Within DFT-PBEsol, aluminium phosphide (space group F-43m, No. 216) (on the lattice of AlAs) is found to have a static dielectric constant κ of 11.4. Experimentally, unstrained AlP (zincblende, F-43m) has a static permittivity of 9.8 (298 K).

LaLiCdAs2 (space group P3m1, No. 156) (-0.75% biaxial strain in the (0001) plane) was studied in DFT-PBEsol, where its hole effective mass (harmonic mean over directions) equals 0.232 mₑ, its E(ε) − E(0) equals 1.018 meV atom⁻¹ and its mean in-plane stress (negative in compression) equals -0.907 GPa.

Hf2MnFe3 (space group R-3m, No. 166) was studied in mBEEF (remark: doubtful: it includes the strain energy of another functional's geometry), where its formation energy per atom equals -0.25 eV per atom.

Within MVS, nickel(II) oxide (space group R3m, No. 160) is found to have a N(E) within ~0.2 eV of E_F of 0.654 states/eV per atom, a near-E_F spin polarization of -98.48 % and a maximum spin magnetic moment on a single atom of 1.602 μB. Experiment gives NiO (Fm-3m) an ordered moment of 2 μB (for Ni, bulk).

Within WC, Ta5WMn4 (space group P4/mmm, No. 123) (at 12 GPa) is found to have a N(E) within ~0.2 eV of E_F of 0.515 states/eV per atom.

HfRhPb (space group Pnma) was studied in PET-OMAD-S (machine-learned potential) (remark: without LO-TO splitting), where its highest Γ-point phonon frequency equals 176 cm-1.

CaInSi (space group P63/mmc, No. 194) (at 2 GPa) was studied in DFT-r2SCAN, where its N(E) within ~0.2 eV of E_F equals 0.379 states/eV per atom.

Within DFT-HSE06, NaYIn2Cl6 (space group R3, No. 146) is found to have a theoretical band gap of 4.71 eV.